Crystal	Space group	System	Method	Remark	Result
oxygen vacancy near the interface of (0001)-oriented Al0.25Ga0.75N with Al2O3	-	4.7 Å into the amorphous Al2O3 from interface 2, the N face, (000-1), of Al0.25Ga0.75N against Al2O3, total charge +1, reaction: H in the O vacancy → the vacancy + H on a nearby anion	r²SCAN + harmonic transition-state theory	one path at one site in one model; only H's modes are counted; no tunnelling; not checked against measurements	kinetic isotope effect on the forward rate, hydrogen over deuterium (at 125 °C) 1.4; kinetic isotope effect on the forward rate, hydrogen over deuterium (at 400 °C) 1.4; kinetic isotope effect on the reverse rate, hydrogen over deuterium (at 125 °C) 3.8; kinetic isotope effect on the reverse rate, hydrogen over deuterium (at 400 °C) 2.3
shorted capacitor of polar (Pca21) Hf0.5Zr0.5O2 (001) on Ti-ended TiN(111) and under Au(111)	-	8 cation planes thick, ordered alloy, rock-salt TiN and fcc Au strained to fit the film, abrupt single-domain model, polarization counted from cubic fluorite, polarized toward the top interface	LDA on r²SCAN+rVV10 geometries	not checked against measurements; an electrode reconstructed	out-of-plane electric field in the film (negative if it opposes the polarization) 11.7 MV/cm
(0001) facet of LaF3	-	top La atom (originally bonded to 9 F) carrying 2 CH3CN, 1.33 nm² cell	r²SCAN+rVV10	a state may be metastable	Bader charge of the La atom 2.39 e; total Bader charge of the ligands 0.07 e; outward displacement of the La atom 0.04 Å; length of the La atom's shortest bond to the surface 2.38 Å; number of the La atom's remaining bonds to the surface 8
amorphous oxide of In and Zn in the atomic ratio 1:2	-	Zn atom (bonded to 4 O at 1.90 to 1.99 Å) (the higher in coupling of 2 such), defect-free, quenched sample 5	r²SCAN with semicore states	such values missed their lab check; a learned potential made the glass	quadrupole coupling C_Q of ⁶⁷Zn 13.4 MHz
C dangling bond (backed by three Si, a C adatom over a second-layer C) with added F near the interface of nitrided SiO2 on the polar faces of 4H-SiC	-	0.4 Å into the amorphous SiO2 from interface 1, the Si face, (0001), of 4H-SiC against nitrided SiO2	TASK	one site in one model; shallow levels aren't counted; a lower structure may be missing	stable charge across the gap of 4H-SiC 0.00 e
CH2CCH* → CH2CC* + H* on θ-CuAl2(101) (Al/Cu-terminated)	-	-	harmonic transition-state theory on RPBE//rev-vdW-DF2	-	log10 of the forward rate constant in s⁻¹ (200 °C) -2.7; log10 of the forward rate constant in s⁻¹ (300 °C) 0.1; log10 of the forward rate constant in s⁻¹ (400 °C) 2.2; log10 of the backward rate constant in s⁻¹ (300 °C, per site at unit coverages) 4.2
short-circuited CoSi2(001)/Hf0.5Zr0.5O2(001)/CoSi2(001) capacitor with a ferroelectric Pca2_1 film and Si-terminated electrodes	-	8 cation planes thick, ordered alloy, fluorite-type CoSi2 strained to fit the film, abrupt single-domain model, polarization counted from cubic fluorite, with 1/2 H added for each outermost cation at its top interface, polarized away from the top interface	LDA on r²SCAN+rVV10 geometries	not checked against measurements; the electrode is strained by up to 5.1%	shift of the top interface's electron barrier from the stoichiometric interface's -0.17 eV
low-density amorphous structure of InGaZnO4 at 4.75 grams per cubic centimetre	-	In atom (bonded to 5 O; 2.80 Å from the defect) at an O vacancy (charge +2; the missing O was bonded to 3 In and 1 Ga; nearest metals In at 2.0 Å, In at 2.2 Å, Ga at 2.4 Å, In at 2.8 Å and Zn at 3.6 Å)	HSE06 on r²SCAN geometries	such values missed their lab check, which had only other elements; a learned potential made the glass; includes a lasting rearrangement of the glass	quadrupole coupling C_Q of ¹¹⁵In 167 MHz
the gas-phase ligand exchange Ti(N(CH3)2)2Cl2 + Si2H6 → TiH(N(CH3)2)2Cl + SiH3SiH2Cl	-	-	transition-state theory with Eckart tunneling on r²SCAN-D4//ωB97X-D3(BJ)	not checked against measurements	log10 of the rate constant in cm³ molecule⁻¹ s⁻¹ (100 °C, high-pressure limit) -31.5; log10 of the rate constant in cm³ molecule⁻¹ s⁻¹ (200 °C, high-pressure limit) -28.1; log10 of the rate constant in cm³ molecule⁻¹ s⁻¹ (300 °C, high-pressure limit) -25.9; log10 of the rate constant in cm³ molecule⁻¹ s⁻¹ (400 °C, high-pressure limit) -24.3
MoOCl4* + H* → MoOCl3* + HCl* on Si-terminated Mo3Si(110) with a H precoverage of 14.8 per nm²	-	1.35 nm² cell	optB88-vdW//rev-vdW-DF2	the same calculation in rev-vdW-DF2 missed its lab check on clean surfaces' barriers; the layer rearranges into a higher form than its reference, and a lower one may exist; it may split as it lands; the barrier may be too high, as the path starts above the reactants' lowest state; the barrier may be too low, as DFT didn't follow the whole path	activation barrier from the separately adsorbed reactants 1.97 eV
zinc(II) oxide	-	S_O-Cu_Zn complex, charge +1, spin 1, about Cs symmetry, nucleus: O with 1 Cu at 1.88 Å and 3 Zn at 1.98 to 2.02 Å, 1.88 Å from the atom with the most spin, mean of 2 alike	hybrid DFT (HSE06)	-	net p spin on the atom (in its PAW sphere) 0.133 electrons
rutile TiO2	P42/mnm	Co on Ti's site, net spin 3 μB at charge +2 and 2 μB at charge +1	HISS	the same atoms are lower as another defect; one charge is never the lowest (negative U); depends on the cell's size; the host also self-traps holes; from an extrapolated curve; such barriers missed their lab check, and real ones can be far lower	classical capture barrier from the configuration-coordinate curves (hole capture at charge +1) 0.03 eV; Marcus capture barrier (hole capture at charge +1) 0.02 eV
HF + SiF3(SiH2OH) reaction yielding SiF4 + SiH3(OH) in water	-	undissociated molecules at 1 mol/L in pure water, no explicit solvent	r²SCAN-D4/SMD//B3LYP-D4	checked against only a few measurements; the continuum hydrates HF too weakly	Gibbs energy of reaction at 25 °C -142.5 kJ/mol
GaPtSc	Pnma, #62	(111) top surface, current in that plane and perpendicular to [1-10], single crystal with fully diffuse surfaces	r²SCAN + a Boltzmann size-effect model	not checked against measurements; its bulk resistivity comes from a calculation that missed its lab check	thin-film resistivity at 295 K (5 nm thick) 62.9 μΩ cm; thin-film resistivity at 295 K (10 nm thick) 50.5 μΩ cm; thin-film resistivity at 295 K (20 nm thick) 44.3 μΩ cm
alpha-cristobalite SiO2 (101) surface bearing 4.9 F per square nanometre	-	ligand transfer F* + B(CH3)3 → CH3* + BF(CH3)2, which hands CH3 to a top Si atom (originally bonded to 3 O and 1 F), 1.63 nm² cell	ωB97M-V//r²SCAN+rVV10 with a CCSD(T) cluster correction	r2SCAN+rVV10 missed its lab check on barriers	activation barrier (from the adsorbed state) 1.99 eV; transition-state energy (relative to the separated reactants) 1.67 eV; reverse barrier (from the adsorbed products) 2.22 eV; overall barrier (largest rise from any state to a later one, desorption included) 1.99 eV
oxygen vacancy with 2 incorporated hydrogen atoms near the interface of amorphous HfO2 on amorphous SiO2	-	2.7 Å into the amorphous HfO2 from interface 1	TASK	one site in one model; the same calculation in HSE06 missed its lab check	transition level above valence band of amorphous HfO2 (+2/0) 3.01 eV